According to RPBE//rev-vdW-DF2, the surface reaction SiF2CH3(a) → SiFCH3(a) + F(a) on the Si termination of hexagonal MoSi2(10-11) (remark: no saddle was found on the path) has a proposed-path barrier height above the adsorbed initial state of 0.20 eV.

According to DD-RSH-CAM, interstitial Co in ZrO2 in P42/nmc has a distance between Co and its nearest neighbor O in the -1 charge state of 2.06 angstrom.

At the optB88-vdW//rev-vdW-DF2 level, an adlayer of PF3 on Si-terminated IrSi(011) (axes b < a < c) (1.57 nm² cell) (remark: not checked against measurements; the surface itself rearranges; at best metastable in rev-vdW-DF2; a forced packing, past saturation) shows a mean energy of adsorption per adsorbed species at 6.4 nm⁻² (more negative = stronger binding, zero = unbound) of -0.64 eV.

At the ωB97M(2)//PBE0-D3(BJ) level, the gas-phase reaction Ga(OEt) → GaH + MeCHO (remark: not checked against measurements) shows an enthalpy of reaction at 298 K of 195.8 kJ mol⁻¹.

According to transition-state theory on r²SCAN+rVV10, a single Au adatom at a type-A step edge (square microfacet) of Cu(111) (remark: this method missed its lab check on barriers) has a single-path rate of adatom descent at the step via the hopping mechanism at 25 °C of 7100 s⁻¹, a single-path rate of adatom descent at the step via the hopping mechanism at 100 °C of 320000 s⁻¹, a single-path rate of adatom descent at the step via the hopping mechanism at 250 °C of 2.5e+07 s⁻¹ and a single-path rate of adatom descent at the step via the hopping mechanism at 400 °C of 2.7e+08 s⁻¹.

At the PBE0-D3(BJ)//ωB97X-D3(BJ) level, the gas-phase formation of ZrHF3 and BH2F from ZrF4 and BH3 via ligand exchange (remark: not checked against measurements) shows a ΔH_rxn at 298 K of 68.6 kJ mol⁻¹.

According to optB88-vdW//r²SCAN+rVV10, the reaction phenol → C6H5O* + H* (by C-H scission) on bare Ru(0001) (1.01 nm² cell) (remark: not checked against measurements) has a reaction energy to the adsorbed products, relative to the separated reactants of -1.87 eV.

According to r²SCAN, Au at the Hf position in monoclinic HfO2 (total magnetic moment 0 μB for q = -1 and 1 μB for q = -2) (remark: the host also self-traps holes; such energies were too low in their lab check) has a classical (Franck-Condon) emission energy for radiative hole capture at charge -2 of 1.51 eV and a vertical hole photoionization energy of the defect in charge state -1 of 3.91 eV.

According to ωB97M-V without VV10//ωB97X-D3(BJ), gaseous SiH2(OH) (name: dihydrido(hydroxo)silicon) (remark: not checked against measurements) has a mean static electronic polarizability ⟨α⟩ of 5.56 Å3.

At the r²SCAN level, a Hf atom (bonded to 7 O at 2.08 to 2.27 Å; 3.1 Å into the monoclinic HfO2(010) from the electrode's outer plane) in a stack of monoclinic HfO2(010) between Mo(110) electrodes with 5.6 more O per nm² (remark: one small model of the interface) shows a ground-state Bader charge of Hf of 2.71 e and a change in the atom's electron count on creating its core hole, for bands within about 1 eV of the Fermi level of 0.40.

At the r²SCAN ΔSCF on HSE06 geometries level, a Si atom (bonded to 3 O at 1.63 to 1.71 Å and 1 Al at 2.39 Å; 1.5 Å from the defect's centre; 0.3 Å into the amorphous Al2O3 from the interface) at an O vacancy (charge 0; 0.6 Å into the amorphous Al2O3 from the interface) in a stack of a-Al2O3 on a-SiO2 (remark: atoms' shifts narrowly missed their lab check; one small model of the interface; the frozen core made Si's shifts 12% too large in test molecules) shows a XPS binding-energy shift of Si 2p from the same atom's defect-free value of -0.96 eV.

At the PBEsol + Landauer transport level, the NiSi2/Cl/NiSi2 stack (fluorite (111) leads, both Si-terminated, 8 Cl atoms/nm²) (sequence from the lowest layer up, close-packed rows parallel, top and bottom leads aligned) (remark: the same calculation in r2SCAN missed its lab check on sharp joins of pure metals; an idealized interface) shows a specific resistance of 43.8 fΩ m², an average reflection probability R of 96.4 % and a Landauer conductance divided by cross-sectional area of 0.02201 ×10¹⁵ S/m².

According to transition-state theory on ωB97M-V//r²SCAN+rVV10, (cyclopentadienyl)tris(dimethylamido)hafnium adsorbed on a full inhibitor layer of butylamine (bound by BuNH2 → C4H11N*; 1.7 per nm²), less one molecule per cell, on amorphous Si3N4 with 4.3 NH2 and 4.3 NH per nm² (1.16 nm² cell, gas at 10 Pa) (remark: not checked against measurements; one patch of a glass that a learned potential made; the slab has a lower form; with estimated vibrations) has a common logarithm of the fraction of sites occupied by the intact molecule at equilibrium at 250 °C, disregarding reactions of -3.5.

According to r²SCAN, a Ga atom (bonded to 4 O; 3.24 Å from the defect) at an O vacancy (charge 0; the missing O was bonded to 1 In, 2 Ga and 1 Zn; nearest metals Ga at 1.6 Å, In at 1.6 Å, Zn at 1.9 Å, Ga at 3.2 Å and Ga at 3.2 Å) in a-In–Ga–Zn–O with cation ratio In:Ga:Zn = 1:2:1 (remark: not checked against measurements; a learned potential made the glass; includes a lasting rearrangement of the glass; with the core hole its sign may differ) has a ΔEB(Ga 1s, initial state) with respect to the pristine-film Ga average of -0.28 eV and a defect-induced initial-state shift in the Ga 1s binding energy of the same atom of -0.09 eV.

According to ωB97M-V//ωB97X-D3(BJ), the gas-phase dissociation IrCp(CO)(PMe3) → IrCp(PMe3) + CO (remark: not checked against measurements; far from the other functionals) has a bond dissociation energy at 0 K of 2.98 eV.

At the HSEsol level, Zn on the In site in monoclinic InGaZnO4 in P2/m (no cation disorder, lowest-energy defect geometry at each charge) (remark: its two charges lie on unlike sites or axes; not checked against measurements) shows a (0/−1) level relative to the valence band maximum of 0.52 eV, a dε(0/-1)/dP, referenced to the VBM of 1 meV/GPa and a rate of change with pressure of EC − ET for the (0/-1) level of 22 meV/GPa.